{"compound": "bare a-Al₂O₃", "system": "surface Al atom (bonded to H and 3 O; level with the adsorbate-free surface's top heavy atom) beside reacted SiH4 (split into SiH3 (on O) and H (on Al)), θ = 0.90 nm⁻²", "method": "HSE06 ΔSCF on r²SCAN+rVV10 geometries", "remark": "its lab check passed, but had no case like this; one small patch, and a learned potential made the glass; other products may be lower", "ΔBE(Al 2p3/2) vs. the substrate peak [eV]": -0.73}